Computed values

4H-carborundum, missing C atom neighboring vanadium substituting for Si, 4H polytype, charge 0, spin 1/2, on the hexagonal site of C and the hexagonal site of Si, about Cs symmetry, nucleus: Si with 3 C at 1.88 to 1.93 Å, 2.72 Å from the atom with the most spin / r2SCAN on HSE06 geometries / net spin on the atom (in its Voronoi cell) -0.135 electrons
monoclinic HfO2 [P21/c], C on O's site next to S on O's site, charge -1, spin 1/2, on the O site with 4 Hf at a mean 2.20 Å and the O site with 3 Hf at a mean 2.08 Å, about C1 symmetry, nucleus: Hf with 5 O at 2.04 to 2.35 Å, 1 C at 2.17 Å and 1 S at 2.54 Å, 2.17 Å from the atom with the most spin / r2SCAN on HSE06 geometries (remark: this charge is never the stable one) / net spin on the atom (in its Voronoi cell) 0.020 electrons